First-principles data

Q: What does rev-vdW-DF2 give for an ordered monolayer of the carboxylic acid C7HF5O2 (R-COOH → RCOO* + ½ H2, R = pentafluorophenyl) on bare Co(0001) (3.17 molecules per nm², 2 per cell) (remark: not checked against measurements; uncertain by about 0.2 μB)?
A: The adsorption-induced change in the spin magnetic moment of the ferromagnetic slab is -0.1 μB per molecule.